Calculated properties

In4Ga2PAs5 (Pmm2), Sb substituting for As (site 3 of 5), 1 in 10
functional: r²SCAN+SOC
remark: doubtful: it includes the strain energy of another functional's geometry
substitution energy E_sub: 0.60 eV

face-centered cubic Au, Nb on a lattice site, 1/27 substitution
functional: r²SCAN+SOC
remark: doubtful
substitution energy E_sub: 0.40 eV

cubic Cu4ZnSn (F-43m), As-on-Sn substitution, 1/4 substitution
functional: DFT (PBEsol)
remark: doubtful
substitution energy E_sub: 0.62 eV

rhombohedral ordered In0.5Al0.5Sb (R3m), Pb-on-Al substitution, 1/7 substitution
functional: DFT (PBEsol)
substitution energy E_sub: 0.92 eV

orthorhombic Cd3ZnSe2Te2 (Pmm2), In-on-Cd substitution (site 1 of 3), 1/12 substitution
functional: vdW-DF3-opt2
substitution energy E_sub: 0.73 eV

Ruddlesden-Popper Ba2SnO4 (I4/mmm), Pd substituting for Sn, 1 in 5
functional: r2SCAN meta-GGA
remark: doubtful: two programs disagree under PBEsol
substitution energy E_sub: 4.20 eV

hexagonal SrPt3Si2 (P6_3/mmc), Ir-on-Pt substitution (7-fold site), 1/18 substitution
functional: DFT (PBEsol)
substitution energy E_sub: 0.48 eV

MnAu7 (C2/m), Ni substituting for Mn, 1 in 4
functional: PET-OMat-S (machine-learned potential)
substitution energy E_sub: 0.65 eV

trigonal ZrOsAs (P31m), P-on-As substitution (next to 6 Os and 3 Zr), 1/9 substitution
functional: MS-B86bl
remark: doubtful: it includes the strain energy of another functional's geometry
substitution energy E_sub: -0.77 eV

orthorhombic Ru2NiAg (Cmmm), Cu-on-Ag substitution, 1/9 substitution
functional: r2SCAN meta-GGA
substitution energy E_sub: -1.04 eV

trigonal ZrRh3Zn2 (P-3m1), vanadium-on-Zr substitution, 1/6 substitution
functional: DFT-LDA
remark: doubtful: it includes the strain energy of another functional's geometry
substitution energy E_sub: 1.23 eV

orthorhombic Ti3CrN4 (Pmmm), W-on-Ti substitution (site 2 of 2), 1/12 substitution
functional: HSE06 hybrid DFT
substitution energy E_sub: 3.80 eV

InGa5P6 (R3), Cd substituting for In, 1 in 4
functional: DFT (PBEsol)
remark: doubtful
substitution energy E_sub: 0.89 eV

zinc blende HgSe (F-43m), Cu-on-Hg substitution, 1/16 substitution
functional: OFR2
substitution energy E_sub: 0.30 eV

PbO2 (Pnma), Au substituting for Pb, 1 in 8
functional: DFT (PBEsol)
substitution energy E_sub: 3.20 eV

monoclinic AgNCO (P2_1/m), Sn-on-N substitution, 1/8 substitution
functional: PET-OMat-S+D3(BJ) (machine-learned potential)
substitution energy E_sub: 2.57 eV

tetragonal Ti2PtNiGe2 (P-4m2), Bi-on-Ge substitution, 1/8 substitution
functional: r2SCAN meta-GGA
substitution energy E_sub: 1.78 eV

hexagonal Zr5BSn3 (P6_3/mcm), Bi-on-Sn substitution, 1/12 substitution
functional: r2SCAN meta-GGA
substitution energy E_sub: 0.29 eV

ε-InSe, Na-on-Se substitution (site 2 of 2), 1/16 substitution
functional: rVV10
substitution energy E_sub: 1.14 eV

tetragonal Cu2CdGeTe4 (I-42m), Bi-on-Te substitution, 1/16 substitution
functional: optB86b-vdW
remark: doubtful: it includes the strain energy of another functional's geometry
substitution energy E_sub: 0.96 eV

ScNi5Al4 (P4/mmm), Mn substituting for Ni (14-fold site), 1 in 20
functional: DFT (PBEsol)
substitution energy E_sub: 0.96 eV

Y5SnSe4 (I4/m), Te substituting for Se, 1 in 12
functional: r2SCAN meta-GGA
substitution energy E_sub: 1.02 eV

tetragonal CdSiP2 (I-42d), Ti-on-Cd substitution, 1/10 substitution
functional: DFT-LDA
remark: doubtful: it includes the strain energy of another functional's geometry
substitution energy E_sub: 0.25 eV

tetragonal YCo2SiP (I4mm), Ni-on-Co substitution, 1/10 substitution
functional: PET-OMat-S (machine-learned potential)
substitution energy E_sub: 0.09 eV

monoclinic In2Ga4As5Sb (Pm), Sn-on-Ga substitution (site 1 of 4), 1/8 substitution
functional: PET-OMat-S (machine-learned potential)
substitution energy E_sub: 0.59 eV

NbIr (P4/mmm), Cd substituting for Nb, 1 in 16
functional: r2SCAN meta-GGA
substitution energy E_sub: 1.58 eV

orthorhombic Ba4PdAg3 (Pmm2), In-on-Pd substitution, 1/4 substitution
functional: r2SCAN meta-GGA
substitution energy E_sub: 0.24 eV

tetragonal In4BiTe3 (I4/mmm), I-on-Te substitution (site 1 of 2), 1/12 substitution
functional: DFT (PBEsol)
substitution energy E_sub: -0.14 eV

monoclinic MgZn7S5Te3 (Cm), Hg-on-Zn substitution (site 4 of 7), 1/14 substitution
functional: vdW-DF3-opt2
remark: doubtful: it includes the strain energy of another functional's geometry
substitution energy E_sub: 1.36 eV

tetragonal CaZn2GaSi (I-4m2), Cd-on-Ga substitution, 1/5 substitution
functional: r²SCAN+SOC
remark: doubtful: it includes the strain energy of another functional's geometry
substitution energy E_sub: 0.43 eV

Ti2C (I41/amd), Pb substituting for Ti, 1 in 16
functional: DFT-LDA
remark: doubtful: it includes the strain energy of another functional's geometry
substitution energy E_sub: 3.42 eV

trigonal Ti3GaCN (P-3m1), Sn-on-Ga substitution, 1/8 substitution
functional: HSE06 hybrid DFT
substitution energy E_sub: 0.25 eV